12-formula-unit anatase TiO2 cell containing 2 In_Ti and 1 oxygen vacancy (V_O), lowest arrangement found, stress-free by GGA-PBEsol (remark: the same calculation in r2SCAN+rVV10 missed its lab check; the rutile cell can't hold a distortion that may lower it; these methods wrongly put other TiO2 phases below rutile) => ΔE_tot w.r.t. the rutile-type phase -33.6 meV per formula unit
a-SiO2 slab carrying 1.4 free OH per nm² of surface, etch step (*O)3Si(OH) + HF(g) + H2O(g) → (*O)3SiF + H2O(g) + H2O(g) (HF replacing OH, with H2O as the proton's relay), at the Si that starts bonded to O at 1.62, O at 1.64, O at 1.64 and O at 1.66 Å, whose 1.62 Å bond breaks, 1.45 nm² cell by r2SCAN+rVV10 (remark: one patch of a glass that a learned potential made; one site of one small amorphous model; other bonds change too; the surface is metastable, as it has a lower form) => vacuum-referenced energy of the slab's highest occupied state after reaction and desorption of any volatile product -8.04 eV, vacuum-referenced energy of the slab's lowest unoccupied state after reaction and desorption of any volatile product -2.20 eV, Δμ per cell along the outward normal (final minus initial surface, any gaseous product removed) 0.00 e Å
amorphous phase of InGaZnO4 (270 K/ps quench), O atom (neighbours Zn at 1.88 Å (which has 4 O), In at 2.15 Å (5 O), In at 2.21 Å (6 O), In at 2.49 Å (6 O)), defect-free, quenched sample 4, 1 eV broadening, energy scale calibrated to ZnO's measured peak by r2SCAN with a full core hole (remark: not checked against measurements; a learned potential made the glass) => oxygen K-edge photoabsorption cross section at peak 1 of 4 1.01 Mb, maximum cross-section σ_max of O K-edge absorption peak 2 of 4 0.83 Mb, O K-edge XAS peak height (absolute cross section, 3rd of 4 peaks) 0.68 Mb, maximum cross-section of the 4th of 4 peaks in the O K-edge absorption spectrum 0.38 Mb
β-Si3N4, Al_Si-C_Si complex, charge 0, C1 symmetry by HSE06 at r2SCAN's lattice => average distance between the defect C atom and 3 neighboring N atoms 1.383 Å